First-principles data

formula & symmetry & method & mean plasma frequency [eV] \\
\hline
Ta2YLi2O7 & I4/mmm & r2SCAN, from the Fermi surface & 2.80 \\
Ni2Se3 & P-31c & r2SCAN, from the Fermi surface & 2.54 \\